Simulation summary

hafnium oxide (HfO2), oxygen recoil atom, monoclinic baddeleyite structure, axes a < b < c, β = 99°, bonded to 3 Hf, 192-atom cell at 0 K, kicked along [1 -0.98 0.34], 17° from pointing at a bonded neighbour, on a line that passes 0.6 Å from the Hf atom 2.0 Å ahead, one trajectory after a recoil of 42.8 eV by r2SCAN molecular dynamics (remark: the pseudopotentials are a few % off in the closest collision) → distance of the struck atom from its site (at 311.56 fs) 5.24 Å, distance of the struck atom from its site (at 469.05 fs) 5.23 Å, distance of the struck atom from its site (at 701.54 fs) 5.38 Å
the reaction (EtCp)* → cyclo[C(CH2CH2)CHCHCHCH]* + H* on Al/Ru-terminated RuAl(110) by harmonic transition-state theory on RPBE//rev-vdW-DF2 → log10 of the forward rate constant in s⁻¹ (200 °C) 6.4, log10 of the forward rate constant in s⁻¹ (300 °C) 7.5, log10 of the forward rate constant in s⁻¹ (400 °C) 8.3, log10 of the backward rate constant in s⁻¹ (300 °C, per site at unit coverages) 7.0
the reaction SiH4* → SiH3* + H* on Si-terminated CoSi2(111) precovered with 0.7 iPr-dad per nm², 1.49 nm² cell, iPr-dad: 1,4-diisopropyl-1,4-diazabutadiene by RPBE//rev-vdW-DF2 (remark: not checked against measurements) → reaction energy (each species adsorbed separately) -0.82 eV
gallium zinc oxide (amorphous, 1 Ga per 5 Zn), Zn atom (bonded to 4 O at 1.98 to 2.04 Å) (the lower in coupling of 2 such), defect-free, quenched sample 6 by HSE06 on r2SCAN geometries (remark: such values missed their lab check; a learned potential made the glass) → quadrupole coupling C_Q of ⁶⁷Zn 22.2 MHz
diamond (C), point defect Ga(C), charge 0, spin 1/2, about C3v symmetry, nucleus: Ga with 4 C at 1.78 to 1.86 Å, part of the defect, 1.86 Å from the atom with the most spin by DD-PBE0 on HSE06 geometries → quadrupole coupling eQVzz/h of ⁶⁹Ga 84.1 MHz, net spin on the atom (in its Voronoi cell) 0.076 electrons
Sr adatom on free-standing single-layer 1H-MoS2 with a 21.8° tilt boundary of 5- and 7-fold rings containing Mo-Mo bonds by r2SCAN+rVV10 (remark: not checked against measurements; assumes that the spin changes freely) → barrier to pass through the sheet from where it lands 7.17 eV
dissociation of adsorbed Ir(CH2CHCH2)(CO)3 into adsorbed Ir(CH2CHCH)(CO)3 and H on CO-precovered Ir(211) (7.7 CO per nm²), 1.82 nm² cell by rev-vdW-DF2 (remark: this method missed its lab check on clean surfaces' barriers; an adsorbed state may be short-lived; it may split as it lands; only an estimate, as no saddle converged) → activation barrier from the adsorbed reactant 1.09 eV
alpha-quartz SiO2, Mg(Si)–Al(Si) pair, in its lowest form at each charge by r2SCAN meta-GGA (remark: the pair may not be bound; not checked against measurements) → relaxation volume (charge -2, Fermi level at the valence band top) 22.8 Å³, relaxation volume (charge -2, Fermi level at the conduction band bottom) -7.1 Å³
indium zinc oxide (amorphous, 1 In per 5 Zn), O atom (of a hydroxyl; neighbours Zn at 2.04 Å (which has 4 O), Zn at 2.13 Å (4 O), Zn at 2.17 Å (5 O); H at 0.975 Å; 0.97 Å from the defect) at interstitial H (charge +1; as a hydroxyl; nearest metals Zn at 2.4 Å, Zn at 2.4 Å, Zn at 2.5 Å, Zn at 2.8 Å and Zn at 2.8 Å), 1 eV broadening, energy scale calibrated to ZnO's measured peak by LAK with a full core hole on r2SCAN geometries (remark: such values missed their lab check; a learned potential made the glass) → onset of the O K-edge absorption (where the cross-section reaches 0.25 Mb) 533.40 eV, centroid of the O K-edge absorption (over 528 to 548 eV) 539.06 eV, peak energy of the O K-edge absorption (1st of 3 peaks) 536.1 eV, peak energy of the O K-edge absorption (2nd of 3 peaks) 538.8 eV, peak energy of the O K-edge absorption (3rd of 3 peaks) 542.5 eV
glassy Ta3N5, reaction Ta-N + H2S → Ta-SH + H-N of one molecule with one Ta-N bond, at one 1.94 Å bond picked for a low product, with the attacked Ta bonded to 5 N, and the leaving N to 3 Ta at angles of 100° and 102° to the bond by rev-vdW-DF2 on r2SCAN+rVV10 geometries (remark: the same calculation in r2SCAN+rVV10 missed its lab check on reaction energies; a learned potential made the glass; other bonds change too; the search is unsure in glasses with a metal; the molecule falls apart with no barrier; the attacked bond doesn't fully break) → reaction energy (from the free gas and the empty glass, negative if favourable) -0.44 eV
β-Si3N4(10-10) with 4.5 NH2 and 4.5 NH per nm², band of the bend of NH bonded to two Si (5 modes per cell) at the reacting site before the step N-H* + HfCl4 → N-HfCl3* + HCl, 1.3 nm² cell by r2SCAN+rVV10 (remark: such values missed their lab check in r2SCAN+rVV10) → harmonic wavenumber (intensity-weighted mean) 1168 cm-1, harmonic wavenumber with D in place of H 973 cm-1
bare Pd(111) surface, C atom (in C6H18N3Si; bonded to 3 H and N; 3.3 Å above the adsorbate-free surface's top heavy atom) of reacted SiH(NMe2)3 (split into C6H18N3Si (on Pd) and H (on Pd)), coverage 0.95 per nm² by RPBE ΔSCF on r2SCAN+rVV10 geometries (remark: not checked against measurements; other products may be lower) → core-level C 1s binding-energy shift (relative to C bonded to 3 H and N in gaseous SiH(NMe2)3, after adding the adsorbate-free surface's work function) -0.74 eV
indium gallium oxide (amorphous, 1 In per 1 Ga), O atom (neighbours Ga at 1.97 Å (which has 6 O), In at 2.14 Å (6 O), In at 2.23 Å (6 O), In at 2.47 Å (5 O); 3.54 Å from the defect) at an O vacancy holding one H (charge -1; as H on metal; the missing O was bonded to 3 In and 1 Ga; nearest metals Ga at 1.7 Å, In at 2.0 Å, In at 2.4 Å, In at 2.7 Å and In at 2.9 Å) by r2SCAN meta-GGA (remark: such values missed their lab check; a learned potential made the glass; the structure isn't a minimum in HSE06; it may ionize in a larger cell; metals trap two of the electrons, and in HSE06 such forms are almost never as stable as charge +1; the sign means little, as η is near 1) → quadrupole coupling C_Q of ¹⁷O 2.85 MHz, field-gradient asymmetry η 0.93
amorphous Ga-Zn oxide (Ga:Zn = 5:1), O atom (bonded to 3 Ga; 2.81 Å from the defect) at an O vacancy (charge +2; the missing O was bonded to 3 Ga; nearest metals Ga at 1.7 Å, Ga at 2.4 Å, Ga at 2.7 Å, Ga at 2.9 Å and Ga at 3.2 Å) by HSE06 on r2SCAN geometries (remark: such values missed their lab check; a learned potential made the glass) → quadrupole coupling C_Q of ¹⁷O 5.39 MHz
hexagonal GaN, In(Ga)–Cd(Ga) pair, charge +1, spin 1, about C1 symmetry, nucleus: Ga with 4 N at 1.93 to 1.94 Å, 3.89 Å from the atom with the most spin by r2SCAN on HSE06 geometries → net spin on the atom (in its Voronoi cell) -0.003 electrons
the gas-phase ligand exchange HfI4 + SiCl4 → HfClI3 + SiCl3I by ωB97X-D3(BJ) → activation entropy at 298 K and 1 bar (from separated reactants, singlet path) -164.6 J/(mol K), zero-point contribution to the activation enthalpy (from separated reactants, singlet path) 1.0 kJ/mol